## T-phase (P42/nmc) ZrO2 (101) film with 6 layers of metal ions and vacuum on both sides, 3.6 × 3.6 × 5.2 Å cell setting, adsorbate-free, 1 Zr-site Ba dopant(s) and 1 vacant O site(s) per 45 Å² cell, dopants at mid-thickness
r2SCAN+rVV10 results
remark: not checked against measurements; includes the doped film's leaving its phase
average effective coordination number (ECN) of barium atoms: 8.2
average Ba bond length: 2.615 Å
⟨q_Bader⟩ of Ba: 1.54 e
minimum distance between Ba and the oxygen vacancy: 1.86 Å
mean change in the vectors of bonds distant from the dopant sites: 0.25 Å